DFT results

Compound; Symmetry; Method; Remark; σ/τ (undoped, 300 K) [×10¹⁸ per Ω m s]; σ/τ (undoped, 600 K) [×10¹⁸ per Ω m s]; σ/τ (undoped, 900 K) [×10¹⁸ per Ω m s]
Ba3P4; No. 43; r2SCAN with spin–orbit coupling; The undoped crystal's own electrons and holes change the coefficient by 10 μV/K or more up to 10¹⁸ per cm³ at 600 K and up to 10¹⁹ at 900 K, and the second set's often at heavier doping and lower temperature too. Those values, of which some even have their sign reversed, hang on the gap, and on giving electrons and holes the same relaxation time. r2SCAN usually makes a gap too narrow. HSE06 gives these bands a gap of 1.09 eV; 3e-06; 0.0064; 0.12